Nb₂V₄Zn₃C₃ (No. 15); DFT-r2SCAN; worst-axis ρ0λ 35.9 ×10⁻¹⁶ Ω m²
Sr₅MgGa₂ (No. 140); DFT-r2SCAN; worst-axis ρ0λ 42.9 ×10⁻¹⁶ Ω m²; current spin polarization 9 %
Sc₃Ni₃Al (No. 63); DFT-r2SCAN; worst-axis ρ0λ 33.9 ×10⁻¹⁶ Ω m²
La₅HgTe₄ (No. 87); r2SCAN+rVV10; worst-axis ρ0λ 43.2 ×10⁻¹⁶ Ω m²
ordered ScSb₀.₂As₀.₈ (No. 87); DFT-r2SCAN; worst-axis ρ0λ 52.6 ×10⁻¹⁶ Ω m²
Ac₃Os₂O₁₀ (No. 12); DFT-r2SCAN; worst-axis ρ0λ 456 ×10⁻¹⁶ Ω m²
PbPt₂O₄ (No. 2); DFT-r2SCAN; worst-axis ρ0λ 49.4 ×10⁻¹⁶ Ω m²
Ag₆InGa₁₂ (No. 166); DFT-r2SCAN; worst-axis ρ0λ 17.5 ×10⁻¹⁶ Ω m²
La₂IrIn (No. 63); DFT-r2SCAN; worst-axis ρ0λ 41.7 ×10⁻¹⁶ Ω m²
La2Tc2Br (P63/mmc); r2SCAN+rVV10; worst-axis ρ0λ 319 ×10⁻¹⁶ Ω m²
Ta₂Au (No. 69); DFT-r2SCAN; worst-axis ρ0λ 17.4 ×10⁻¹⁶ Ω m²
TiVCP (No. 164); DFT-r2SCAN; worst-axis ρ0λ 24.5 ×10⁻¹⁶ Ω m²
Ti₅MnRu₄ (No. 123); DFT-r2SCAN; worst-axis ρ0λ 26.9 ×10⁻¹⁶ Ω m²; current spin polarization 0.0 %
In₃Ga₄ (No. 139); DFT-r2SCAN; worst-axis ρ0λ 10.0 ×10⁻¹⁶ Ω m²
Ag₂BiCl₆ (No. 136); r2SCAN+rVV10; worst-axis ρ0λ 357 ×10⁻¹⁶ Ω m²; current spin polarization -95 %
Sc₃S (No. 63); DFT-r2SCAN; worst-axis ρ0λ 174 ×10⁻¹⁶ Ω m²